Calculated properties

- SnHf2Ba3O9 (space group P4/mmm), Rb_Ba (site 2 of 2), 1-in-6 replacement: DFT (r2SCAN) (remark: doubtful: the moment doesn't fit the electron count, so bands are partly filled on this k-mesh) net spin moment of the cell 0.718 μB, largest spin moment on one atom 0.062 μB
- In3PAs2 (space group I-4m2), neutral As_i, (001)-oriented, in-plane biaxial strain of -1.5%, supercell size 30 atoms: DFT-PBEsol (remark: doubtful: the moment doesn't fit the electron count, so bands are partly filled on this k-mesh) net spin moment of the cell 0.750 μB, largest spin moment on one atom 0.147 μB
- scheelite SrWO4 (space group I41/a), neutral W vacancy, 24-atom cell: DFT-PBE net spin moment of the cell 6 μB, largest spin moment on one atom 1.385 μB
- TiZrBa2O6 (space group Fm-3m), neutral V_Zr, 40-atom supercell: r2SCAN+rVV10 (remark: doubtful: the moment doesn't fit the electron count, so bands are partly filled on this k-mesh) net spin moment of the cell 3.353 μB, largest spin moment on one atom 0.400 μB
- MnSiO4 (space group Cmmm), Al_Mn, 1-in-6 replacement: DFT-PBE (remark: doubtful: the moment doesn't fit the electron count, so bands are partly filled on this k-mesh) net spin moment of the cell 2.231 μB, largest spin moment on one atom 2.556 μB
- SnSiC2 (space group P3m1), neutral V_Si (site 1 of 3), 36-atom supercell: PBEsol+D3(BJ) (remark: doubtful: the moment doesn't fit the electron count, so bands are partly filled on this k-mesh) net spin moment of the cell 1.586 μB, largest spin moment on one atom 0.699 μB
- scheelite-type HfGeO4, Nb_Hf, 1-in-4 replacement: DFT-PBE net spin moment of the cell 0.999 μB
- LaCeH4 (space group R-3m), neutral Ce_La, 24-atom supercell: DFT-PBEsol net spin moment of the cell 4.103 μB, largest spin moment on one atom 0.744 μB
- SrCaBr4 (space group R-3m), neutral Ca vacancy, 24-atom cell: DFT-PBE (remark: doubtful) net spin moment of the cell 0.280 μB, largest spin moment on one atom 0.016 μB
- β-Sn3N4, Ge_N (site 1 of 2), 1-in-16 replacement: DFT-PBE (remark: doubtful) net spin moment of the cell 0.323 μB, largest spin moment on one atom 0.019 μB
- Y2Sc3N5 (space group I4/mmm), neutral V_N (next to 1 Sc and 5 Y), 50-atom supercell: DFT-PBE (remark: doubtful) net spin moment of the cell 0.353 μB, largest spin moment on one atom 0.008 μB
- SnZrS4 (space group P3m1), Ga_Sn, 1-in-4 replacement: r2SCAN+D3(BJ) (remark: doubtful: the moment doesn't fit the electron count, so bands are partly filled on this k-mesh) net spin moment of the cell 0.564 μB, largest spin moment on one atom 0.057 μB
- SnGeO4 (space group Pmn21), Bi substituting for Sn, 1 in 4: DFT-PBEsol (remark: doubtful) net spin moment of the cell 0.120 μB, largest spin moment on one atom 0.023 μB
- SnSi5C6 (space group P3m1), B_C (site 6 of 6), 1-in-24 replacement: DFT-PBEsol (remark: doubtful) net spin moment of the cell 0.248 μB, largest spin moment on one atom 0.032 μB
- Cd2V2O7 (space group C2/m), P substituting for O (site 1 of 3), 1 in 21: r2SCAN+rVV10 net spin moment of the cell 1 μB, largest spin moment on one atom 0.359 μB
- AlGa2InSb4 (space group Pm), Pb_In, 1-in-4 replacement: LAK (remark: doubtful: the moment doesn't fit the electron count, so bands are partly filled on this k-mesh) net spin moment of the cell 0.655 μB, largest spin moment on one atom 0.063 μB
- AlGa5As6 (space group P2), Fe_Ga (site 2 of 3), 1-in-10 replacement: AM05 (remark: doubtful: the moment doesn't fit the electron count, so bands are partly filled on this k-mesh) net spin moment of the cell 4.265 μB, largest spin moment on one atom 3.393 μB
- Ga4Te3Se (space group P3m1), Sb substituting for Te (site 2 of 3), 1 in 12: DFT (LDA) (remark: doubtful) net spin moment of the cell 0.000 μB, largest spin moment on one atom 0.000 μB
- ScF3 (space group Pm-3m), Zr substituting for Sc, 1 in 8: DFT-PBE net spin moment of the cell 1 μB, largest spin moment on one atom 0.231 μB
- ilmenite NbNaO3, neutral V_Nb, 40-atom supercell: AM05 net spin moment of the cell 5 μB, largest spin moment on one atom 0.993 μB
- InSc2N3 (space group I4/mmm), neutral V_N (next to 1 In and 5 Sc), 30-atom supercell: DFT (LDA) (remark: doubtful) net spin moment of the cell 0.000 μB, largest spin moment on one atom 0.000 μB
- rutile-type NiF2, Cr_Ni, 1-in-8 replacement: BLYP (remark: not the ground state) net spin moment of the cell 16 μB, largest spin moment on one atom 2.768 μB
- Al2GaN3 (space group P3m1), neutral V_N (next to 1 Al and 3 Ga), 24-atom supercell: DFT (r2SCAN) (remark: doubtful) net spin moment of the cell 0.125 μB, largest spin moment on one atom 0.017 μB
- GeO2 (space group P4_32_12), neutral V_Ge, 24-atom supercell: PBEsol+D3 net spin moment of the cell 4 μB, largest spin moment on one atom 0.952 μB